First-principles data

crystal	system	method	remark	adsorption energy before reaction (negative if bound) [eV]	reaction energy (from the separated reactants to the separated products) [eV]	reaction energy (from the separated reactants to the adsorbed products, before desorption) [eV]	desorption energy of the gaseous product [eV]
Si(111) with a single hydrogen atom chemisorbed on each first-layer silicon atom	etch step (*Si)GeH2Cl + HCl(g) → *SiH + GeH2Cl2(g) (HCl breaking the last Ge-Si back bond), simulation cell of 1.15 nm²	r2SCAN+rVV10	not checked against measurements	-0.26	-0.17	-0.39	0.22